DFT results

We ran r2SCAN+U on K2Fe(PO4)2 (P-3) and found that its mean Bader charge (K) is 0.88 e, its mean Bader charge (Fe) is 2.10 e, its mean Bader charge (P) is 3.87 e and its mean Bader charge (O) is -1.45 e.
When Zr3FeB7 (Cmcm) is calculated with r²SCAN, the mean Bader charge (Zr) is 1.65 e, the mean Bader charge (Fe) is 0.41 e and the mean Bader charge (B) is -0.76 e.
When CuAg14Zn (Amm2) is calculated with r²SCAN, the mean Bader charge (Cu) is 0.08 e, the mean Bader charge (Ag) is -0.03 e and the mean Bader charge (Zn) is 0.31 e.
We ran r2SCAN+rVV10 on La4CoSb2 (I4/mmm) and found that its mean Bader charge (La) is 1.24 e, its mean Bader charge (Co) is -1.33 e and its mean Bader charge (Sb) is -1.81 e.
When C4H6O6Zn (P2_1/c) is calculated with r2SCAN+rVV10, the mean Bader charge (Zn) is 1.43 e, the mean Bader charge (H) is 0.47 e, the mean Bader charge (C) is 0.84 e and the mean Bader charge (O) is -1.27 e.
We ran r²SCAN on LiRhPdIn (F-43m) and found that its mean Bader charge (Li) is 0.85 e, its mean Bader charge (Rh) is -0.73 e, its mean Bader charge (Pd) is -0.68 e and its mean Bader charge (In) is 0.56 e.
When Ti2(PO4)2(SO4) (Cc) is calculated with r²SCAN, the mean Bader charge (Ti) is 2.47 e, the mean Bader charge (P) is 3.92 e, the mean Bader charge (S) is 4.17 e and the mean Bader charge (O) is -1.41 e.
We ran r²SCAN on Ti5NbZn2 (I4/mmm) and found that its mean Bader charge (Ti) is 0.75 e, its mean Bader charge (Nb) is -1.37 e and its mean Bader charge (Zn) is -1.18 e.